SrAuSi3 (I4mm) by HSE06+D3 -> cell volume per atom 18 Å³/atom
NaCl-type LiBr by HSEsol -> elastic stiffness c33 51.8 GPa, elastic stiffness c44 21.0 GPa, elastic stiffness c66 21.0 GPa [measured: C44 = 18.85 GPa (300 K)]